Computed values

We ran HSE06 on a pair made of a H interstitial defect and a N interstitial defect in monoclinic hafnium oxide (P2_1/c) (M_tot = 1 μ_B at q = +1, M_tot = 0 μ_B at q = 0, metastable state at q = 0) (remark: one charge is never the lowest (negative U)) and found that its ΔQ (+1/0) is 2.96 amu^½ Å and its largest atomic displacement between the +1 and 0 charge states is 0.26 Å.

When Ca on Si's site in 4H-SiC (P63mc) (on the quasi-cubic site of Si, net spin 1 μB at charge +1 and 2 μB at charge 0) is calculated with DD-r2SCAN (remark: the spin is unsure; may be a broken-symmetry spin state), the ΔQ (+1/0) is 1.13 amu^½ Å and the largest atomic displacement between the +1 and 0 charge states is 0.12 Å.

We ran HSE06 on a Zn interstitial defect in silicon (Si) (overall spin moment 1 μB when the defect charge is +1, 0 μB when it is 0) and found that its ΔQ (+1/0) is 0.27 amu^½ Å and its largest atomic displacement between the +1 and 0 charge states is 0.01 Å.

When Re on Si's site in beta-Si3N4 (P63/m) (net spin 2 μB at charge -5 and 1 μB at charge -6) is calculated with HSE06 (remark: an unsure charge correction), the ΔQ (-5/-6) is 1.54 amu^½ Å and the largest atomic displacement between the -5 and -6 charge states is 0.09 Å.

When Si-site Mg in low quartz (silica) (overall spin moment 1 μB when the defect charge is +1, 0 μB when it is 0) is calculated with HISS (remark: it has rearranged away from the named sites; the same atoms are lower as another defect), the ΔQ (+1/0) is 3.41 amu^½ Å and the largest atomic displacement between the +1 and 0 charge states is 0.40 Å.